| formula | system | theory | remark | direct MPE hole capture cross section at 300 K (initial charge 0) [cm²] |
|---|---|---|---|---|
| wurtzite GaN | (F(N) + Sc(Ga)) complex, net spin 1 μB at charge +1 and 0 μB at charge 0 | DD-r²SCAN + one-dimensional multiphonon theory with HSE06 coupling | one charge is never the lowest (negative U); it has rearranged away from the named sites; such values missed their lab check badly, and real capture can be far faster | 7.8e-21 |